## Ca₂Mg₄PdPt₃ (space group Amm2, no. 38)
r²SCAN+SOC results
remark: doubtful: it includes the strain energy of another functional's geometry
formation energy: -0.75 eV per atom

## K₃F₂Cl (space group P3̄m1, no. 164)
WC results
minimum optical phonon frequency ω_min at the Γ point (imaginary modes negative): 84.15 cm^-1